Calculated properties

monoclinic HfO2, V_O–F_O complex, charge -2, spin 1/2, on the O site with 4 Hf at a mean 2.20 Å and the O site with 3 Hf at a mean 2.08 Å, about C1 symmetry, nucleus: Hf with 7 O at 2.06 to 2.23 Å, 3.95 Å from the atom with the most spin by HSE06 hybrid DFT (remark: hardly checked against measurements for such a metal; the orbital term is left out, and may be large; the isotropic part lacks core polarization) -> isotropic hyperfine coupling constant of ¹⁷⁷Hf 21.7 MHz, axial hyperfine constant b of hafnium-177 with A∥ = a + 2b -0.79 MHz
HfSiO4 (I41/amd), vacancy of O, charge -1, spin 1/2, about Cs symmetry, nucleus: Hf with 7 O at 2.14 to 2.76 Å, with the most spin by HSE06 hybrid DFT (remark: hardly checked against measurements for such a metal; this charge is never the stable one; the orbital term is left out, and may be large; the isotropic part lacks core polarization) -> isotropic hyperfine coupling constant of ¹⁷⁷Hf -51.2 MHz, axial hyperfine constant b of hafnium-177 with A∥ = a + 2b -9.10 MHz
HfZrO4 (No. 7), V_O–C_O complex, polar orthorhombic phase, Hf and Zr in alternate (001) planes, charge +3, spin 1/2, on the O site with 1 Hf and 2 Zr at a mean 2.11 Å and the O site with 2 Hf and 1 Zr at a mean 2.11 Å, about C1 symmetry, nucleus: Hf with 5 O at 2.05 to 2.11 Å and 1 C at 2.19 Å, 2.19 Å from the atom with the most spin by HSE06 hybrid DFT (remark: the isotropic part lacks core polarization) -> isotropic hyperfine coupling constant of ¹⁷⁷Hf 124 MHz, axial hyperfine constant b of hafnium-177 with A∥ = a + 2b 14.4 MHz